According to PBEsol, Cu substituting for Zn in HgZnSeTe (space group R3m) (1 in 7) has a lattice constant a of 4.290 Å, a lattice constant c of 21.05 Å, a mean distance from the doped site to its 4 nearest neighbours of 2.493 Å and a change in volume per atom of -1.150 %.